Calculated properties

With LDA, we obtain for tetragonal Ga1 In1 Sb2 in No. 115 a formation energy of -0.1 eV atom⁻¹.
With r²SCAN, we obtain for Rb2TiBr4Cl2 in I4/mmm a formation energy of -1.9 eV atom⁻¹.
With WC, we obtain for tetragonal Mg2 O3 Zn1 in No. 129 (remark: doubtful: it includes the strain energy of another functional's geometry) a formation energy of -2.4 eV atom⁻¹.
Calculations on tetragonal Al1 Ga2 N4 Sc1 in No. 115 with optB88-vdW yield a formation energy of -1.1 eV atom⁻¹.
With AM05, we obtain for tetragonal Ge2 Ni1 Pd2 Ru1 in No. 115 (remark: doubtful: it includes the strain energy of another functional's geometry) a formation energy of -0.3 eV atom⁻¹.
Calculations on tetragonal Mg2 Pt1 Si2 in No. 127 with PBEsol yield a formation energy of -0.5 eV atom⁻¹.
With rVV10, we obtain for Zr3S5Se in R3 a formation energy of -1.6 eV atom⁻¹.
With MACE-MPA-0 (machine-learned potential), we obtain for tetragonal Nb6 Pt1 W1 in No. 139 a formation energy of -0.2 eV atom⁻¹.
Calculations on orthorhombic Pb1 Sn1 Ti6 in No. 38 with MACE-MPA-0 (machine-learned potential) yield a formation energy of -0.2 eV atom⁻¹.
With PBEsol, we obtain for orthorhombic Al1 Ir3 Mn3 Ta3 Tl2 in No. 44 a formation energy of -0.1 eV atom⁻¹.
Calculations on hexagonal Ga3 La1 Zn2 in No. 191 with OFR2 yield a formation energy of -0.4 eV atom⁻¹.
Calculations on tetragonal Pt1 Ru2 Sc3 in No. 123 with r²SCAN+rVV10 yield a formation energy of -0.9 eV atom⁻¹.
With r²SCAN, we obtain for monoclinic S2 Sn1 Te2 Zr1 in No. 8 (remark: doubtful: it includes the strain energy of another functional's geometry) a formation energy of -0.8 eV atom⁻¹.
Calculations on orthorhombic Ag3 Al2 Cu2 Pt1 in No. 69 with PET-MAD-S 1.6 (machine-learned potential) yield a formation energy of -0.2 eV atom⁻¹.
Calculations on triclinic Ag2 Br2 Cl4 In1 Li1 in No. 1 with PBEsol+D3(BJ) (remark: doubtful: it includes the strain energy of another functional's geometry) yield a formation energy of -1.0 eV atom⁻¹.
With N12, we obtain for K6OTe2 in Fm-3m a formation energy of -0.9 eV atom⁻¹.